With HSE06, we obtain for the (101) surface of Hf4NiSn [P4/mcc] (6.3 Å film) a vacuum work function of 3.83 eV. Calculations on a (111) film of K2VBr6 (about 12 Å thick (on the ordered crystal's own axes), with Cs for the outermost K) with PBEsol yield a vacuum work function of 5.12 eV. With HSE12, we obtain for the Y2IrSi (010) surface [Amm2] (t_film = 10.3 Å) a vacuum work function of 3.63 eV. Calculations on the RhIn2 (111) surface [Fm-3m] (t_film = 7.2 Å) with r2SCAN yield a vacuum work function of 4.23 eV. Calculations on the CaSc4Zn5 (110) surface [P4/mmm] (t_film = 9.5 Å) with r2SCAN yield a vacuum work function of 3.68 eV. With PBEsol, we obtain for the (010) surface of IrCo5Al6 [Cmmm] (12.1 Å film) a vacuum work function of 4.95 eV. Calculations on the ScZr4Cu (110) surface [P4/mmm] (t_film = 4.5 Å) with r2SCAN+SOC yield a vacuum work function of 3.72 eV. With r2SCAN+rVV10, we obtain for the (100) surface of Mg4AgCu [I422] (13.0 Å film) a vacuum work function of 3.55 eV. Calculations on a film with its surfaces parallel to the (100) planes of TaNb2W2Mo (thickness ≈ 10 Å, indices referred to the ordered cell, Co substituted for the outermost Mo) with HSE06 (remark: doubtful) yield a vacuum work function of 3.59 eV. Calculations on the MgPd2As (001) surface [Pnma] (t_film = 11.2 Å) with HSEsol yield a vacuum work function of 4.62 eV. Calculations on a two-dimensional structure of TaPt2S2Se4 [Cm] (2-layer) with HSE06+D3(BJ) (remark: doubtful) yield a vacuum work function of 4.81 eV. Calculations on a neutral tantalum-on-selenium antisite defect in a sheet of tantalum diselenide (TaSe2) (36-atom supercell) with r2SCAN+D3(BJ) (remark: doubtful) yield a vacuum work function of 5.48 eV. Calculations on the Y2TeSe (110) surface [P4mm] (t_film = 5.8 Å) with WC yield a vacuum work function of 3.12 eV. Calculations on the Nb4Mo3Cr (110) surface [P4/mmm] (t_film = 11.2 Å) with HSE06 yield a vacuum work function of 4.56 eV. With r2SCAN+rVV10, we obtain for the (100) surface of MgZrSn [P4/nmm] (10.2 Å film) a vacuum work function of 3.92 eV. Calculations on the Sc3NiC4 (100) surface [Immm] (t_film = 5.1 Å) with HSE06 yield a vacuum work function of 3.69 eV. Calculations on a film with its surfaces parallel to the (001) planes of Ni3Bi2Te2 (slab thickness of about 12 Å, surface indexed in the ordered cell) with PBEsol yield a vacuum work function of 4.31 eV. With HSE06, we obtain for the (110) surface of Co2PdAl3 [P4/mmm] (7.9 Å film) (remark: doubtful) a vacuum work function of 4.80 eV. With r2SCAN, we obtain for a film with its surfaces parallel to the (110) planes of HfIrSn (t ≈ 9 Å, outermost Ir atoms replaced with Pt) a vacuum work function of 4.46 eV. With PBEsol, we obtain for the Ag7Cu (110) surface [P4/mmm] (t_film = 4.0 Å) a vacuum work function of 4.58 eV. Calculations on the YFeGe (100) surface [I4/mmm] (t_film = 8.0 Å) with HSE06 (remark: doubtful) yield a vacuum work function of 3.73 eV. Calculations on the Ti2As (001) surface [Pnma] (t_film = 8.1 Å) with HSE06 yield a vacuum work function of 4.02 eV. With r2SCAN+D3(BJ)+SOC, we obtain for the SrCaAuAl (110) surface [Amm2] (t_film = 7.8 Å) a vacuum work function of 3.09 eV. Calculations on the LaScAl2 (110) surface [P4/mmm] (t_film = 7.5 Å) with HSE06 yield a vacuum work function of 3.39 eV.